{"formula": "a-Ga-Zn-O (cation ratio Ga:Zn = 2:1)", "case": "Ga atom (bonded to 4 O; to 5 O without the defect; 2.80 Å from the defect) at interstitial H (charge -1; as a hydroxyl; nearest metals Ga at 2.4 Å, Zn at 2.7 Å, Ga at 2.8 Å, Ga at 3.0 Å and Ga at 3.0 Å)", "xc": "HSE06 on r2SCAN geometries", "remark": "such values missed their lab check; a learned potential made the glass; metals trap two of the electrons", "⁷¹Ga C_Q [MHz]": -18.9}